4H-SiC (space group P63mc), F on C's site next to Ga on Si's site, 4H polytype, charge +1, spin 1/2, on the hexagonal site of Si and the quasi-cubic site of C, about C1 symmetry, nucleus: Si with 4 C at 1.87 to 1.90 Å, 2.92 Å from the atom with the most spin by r2SCAN on HSE06 geometries (remark: this charge is never the stable one; rough, as it's sensitive to the k-mesh; the isotropic part lacks core polarization) => A_iso(²⁹Si) -40.5 MHz, silicon-29 dipolar hyperfine coupling constant (A∥ − A_iso)/2 -1.90 MHz
zinc-blende SiGe, Au atom occupying a Si lattice site (Au(Si)), an ordered alloy, charge 0, spin 1/2, about Cs symmetry, nucleus: Si with 4 Ge at 2.40 to 2.42 Å, 4.5 Å from the atom with the most spin, mean of 2 alike by DD-PBE0 on HSE06 geometries (remark: not the lowest state that a search found; the ground state is unsure; sensitive to the k-mesh; the isotropic part lacks core polarization) => A_iso(²⁹Si) -9.44 MHz, silicon-29 dipolar hyperfine coupling constant (A∥ − A_iso)/2 -2.04 MHz
c-Si, Au-Sb pair (Au(Si)–Sb(Si)), charge 0, spin 1, about C3v symmetry, nucleus: Si with 4 Si at 2.34 to 2.36 Å, 5.85 Å from the atom with the most spin, mean of 3 alike by PBEsol on HSE06 geometries (remark: the ground state is unsure; the isotropic part lacks core polarization) => A_iso(²⁹Si) -5.94 MHz, silicon-29 dipolar hyperfine coupling constant (A∥ − A_iso)/2 -1.41 MHz
β-Si3N4, C-Ti pair (C(Si)–Ti(Si)), charge -1, spin 1/2, about Cs symmetry, nucleus: Si with 4 N at 1.73 to 1.74 Å, 4.74 Å from the atom with the most spin by r2SCAN on HSE06 geometries (remark: the isotropic part lacks core polarization) => A_iso(²⁹Si) -7.12 MHz, silicon-29 dipolar hyperfine coupling constant (A∥ − A_iso)/2 -0.49 MHz
alpha-quartz SiO2 (space group P3221), Mg-S pair (Mg(Si)–S(O)), charge +1, spin 1/2, about C1 symmetry, nucleus: Si with 3 O at 1.59 to 1.61 Å and 1 S at 2.32 Å, 2.32 Å from the atom with the most spin by HSE06 (remark: this charge is never the stable one; the isotropic part lacks core polarization) => A_iso(²⁹Si) 15.8 MHz, silicon-29 dipolar hyperfine coupling constant (A∥ − A_iso)/2 -0.90 MHz
hafnon (HfSiO4), La-Y pair (La(Hf)–Y(Hf)), charge 0, spin 1, about C1 symmetry, nucleus: Si with 4 O at 1.60 to 1.62 Å, 6.25 Å from the atom with the most spin by PBEsol on HSE06 geometries (remark: the defect's images may have set the spin's place; the isotropic part lacks core polarization) => A_iso(²⁹Si) 9.61 MHz, silicon-29 dipolar hyperfine coupling constant (A∥ − A_iso)/2 -0.03 MHz
ZrSiO4 (space group I41/amd), P on Si's site next to a vacancy of Zr, charge 0, spin 1/2, about C1 symmetry, nucleus: Si with 4 O at 1.63 Å, 3.46 Å from the atom with the most spin by DD-PBE0 on HSE06 geometries (remark: this charge is never the stable one; the isotropic part lacks core polarization) => A_iso(²⁹Si) 1.04 MHz, silicon-29 dipolar hyperfine coupling constant (A∥ − A_iso)/2 -0.39 MHz